monoclinic ZrO$_{2}$ [P2$_{1}$/c], (H$_{i}$–F$_{i}$) defect complex, charge -1, spin 1/2, about C1 symmetry, nucleus: Zr with 7 O at 2.06 to 2.23 Å, 3.42 Å from the atom with the most spin / HSE06 (remark: hardly checked against measurements for such a metal; this charge is never the stable one; the orbital term is left out, and may be large; the isotropic part lacks core polarization) / Zr-91 spin-dipolar hyperfine constant A$_{dip}$ (A∥ = A$_{iso}$ + 2A_dip): 0.93 MHz
TiO$_{2}$ with a rutile-type crystal structure, (001) film strained 25% of the way to the lattice of MoO2, space group I212121, the ideal rutile cell's axes a ≤ b, single domain at 0 K and fixed strain / r²SCAN+rVV10 with PBEsol's Born charges and ε∞ (remark: this method missed its lab check; its symmetry isn't settled; undoped rutile TiO2 comes out much too soft) / mean zero-frequency dielectric permittivity ε(0): 240 / through-thickness static relative permittivity: 346 / static dielectric constant along a: 187 / static dielectric tensor component ε$_{bb}$: 187 / total (ionic + electronic) dielectric constant in the c direction: 346